First-principles data

| Compound | Space group | Case | Theory | Result |
|---|---|---|---|---|
| orthorhombic ReMoB$_2$ | #38 | - | PBEsol | lowest zone-center optical phonon frequency (negative if imaginary) 153.9 1/cm |
| orthorhombic TaWNb$_2$C$_4$ | #25 | - | rev-vdW-DF2 | computed energy band gap 0.0 eV |
| antiperovskite La3InO | Pm-3m | - | HSE06 | Poisson's ratio (Voigt–Reuss–Hill average) 0.254; speed of sound (longitudinal, polycrystalline) 4.258 km/s; shear sound speed (polycrystalline) 2.446 km/s; Θ$_D$ (elastic) 272.4 K |
| tetragonal CsK$_4$CuO$_2$Se | #123 | +1.5% [001] uniaxial strain | r2SCAN+D3(BJ)-ATM | static relative permittivity 8 |
| Ni2AuSn | Cmcm | - | HSE06 | density of states within about 0.2 eV of the Fermi energy 0.366 states/eV per atom |
| orthorhombic CsRbSbF$_5$ | #38 | - | r²SCAN | static relative permittivity 7 |
| HfMoSe₂Te₂ | #187 | at the lattice parameters of TiMoSe₂Te₂ | r2SCAN+rVV10 | lowest zone-center optical phonon frequency (negative if imaginary) 22.63 1/cm |
| SnSi3 | Pmmn | -1.5% biaxial strain in the (010) plane | GW (G0W0 from r2SCAN) | computed min. direct gap 0.816 eV |